* YAl5B2N8 [P3m1]: HSE mass density 3.689 g/cm3, average nearest-neighbour interatomic distance 1.785 Å, a 3.056 Å, unit-cell parameter c 19.89 Å, average distance from the Y site to its 4 nearest neighbors 2.129 Å
* WTiO₄ [No. 12]: r²SCAN mass density 6.631 g/cm3, average nearest-neighbour interatomic distance 1.887 Å, a 12.44 Å, unit cell dimension b 3.944 Å, unit-cell parameter c 6.425 Å, conventional-cell β 110.0 degrees
* CdSnPb₂Te₄ [No. 160], R3m configuration, 10% heteroatomic pairs: r²SCAN mass density 7.395 g/cm3, average nearest-neighbour interatomic distance 3.174 Å, a 4.511 Å, unit-cell parameter c 88.38 Å
* InAlCdS₂Te₂ [No. 5]: r²SCAN mass density 4.586 g/cm3, average nearest-neighbour interatomic distance 2.446 Å, a 8.423 Å, unit cell dimension b 11.04 Å, unit-cell parameter c 6.056 Å, conventional-cell β 132.5 degrees
* Ru₂ScGeSi [No. 107]: GGA-PBEsol mass density 7.214 g/cm3, average nearest-neighbour interatomic distance 2.487 Å, a 4.119 Å, unit-cell parameter c 9.438 Å, average distance from the Sc site to its 18 nearest neighbors 3.183 Å
* KLiMg3O4 [Cm]: HSE mass density 2.734 g/cm3, average nearest-neighbour interatomic distance 2.038 Å, a 11.40 Å, unit cell dimension b 3.388 Å, unit-cell parameter c 7.976 Å, conventional-cell β 133.8 degrees
* InKO₂ [No. 166]: GGA-PBEsol mass density 5.342 g/cm3, average nearest-neighbour interatomic distance 2.344 Å, a 3.315 Å, unit-cell parameter c 18.21 Å, average distance from the In site to its 6 nearest neighbors 2.228 Å
* Sc2In2As3F3 [C2]: r²SCAN mass density 4.549 g/cm3, average nearest-neighbour interatomic distance 2.311 Å, a 11.80 Å, unit cell dimension b 6.056 Å, unit-cell parameter c 7.063 Å, conventional-cell β 119.6 degrees